[one-shot HSE06 on r2SCAN+rVV10 orbitals and geometries] isolated TiO₂(101) slab of 6 cation layers cleaved from bulk anatase (I41/amd), 2×1 cell, bare, doped with 2 Lu for Ti and 1 O vacancy per 39 Å² cell, dopants in the outermost cation layer (remark: not checked against measurements): solution energy (taking up bixbyite Lu2O3 and giving off rutile TiO2) = 0.934 eV per Lu